1. BaKAs (space group F-43m): SOGGA (remark: without LO-TO splitting) highest phonon wavenumber at q = 0 (without LO–TO splitting) 132 cm^-1
2. USb2 (space group Pa-3): PET-OMat-S (machine-learned potential) lowest ω_opt(Γ) (< 0 if imaginary) -31.32 cm^-1
3. Al5N2PAs2 (space group R3m), R3m-ordered, unlike-pair fraction 40%: MACE-MPA-0 (machine-learned potential) cell volume per atom 17.1 Å^3/atom
4. Zn8Pt (space group I4/mmm), in the PtAu8 lattice: optPBE-vdW mean density of states in a window of roughly ±0.2 eV centred on E_F 0.362 states/eV per atom